Calculated properties

4H-silicon carbide, substitutional O on the C site neighboring substitutional Mg on the Si site, 4H polytype, charge +1, spin 1/2, on the hexagonal site of C and the quasi-cubic site of Si, about C1 symmetry, nucleus: Si with 4 C at 1.85 to 1.89 Å, 1.85 Å from the atom with the most spin, the higher in isotropic coupling's size of 2 such / HSE06 (remark: the isotropic part lacks core polarization) / isotropic ²⁹Si hyperfine coupling a: 28.9 MHz / axial ²⁹Si hyperfine coupling b (A∥ = a + 2b): -0.82 MHz